First-principles data

| Compound | Symmetry | Theory | a [Å] | b [Å] | Unit cell dimension c [Å] | Mass density [g/cm3] | Average distance from each atom to its closest neighbor [Å] | Shortest Co–neighbor distance in the first coordination shell [Å] |
|---|---|---|---|---|---|---|---|---|
| Co3Ir | Pmm2 | DFT (PBE) | 2.610 | 4.124 | 4.430 | 12.85 | 2.524 | 2.509 |